We ran r²SCAN+rVV10 with HSE06 band edges on P63mc AlN(10-10) on I4/mmm Sr4As2O(001) and found that its VBO (AlN relative to Sr4As2O) is -1.37 eV and its CBO (AlN relative to Sr4As2O) is 2.53 eV.
We ran r²SCAN+rVV10 with HSE06 band edges on tetragonal GeO2(100) deposited on orthorhombic Sr3P4(100) and found that its VBO (GeO2 relative to Sr3P4) is -2.62 eV and its CBO (GeO2 relative to Sr3P4) is -0.372 eV.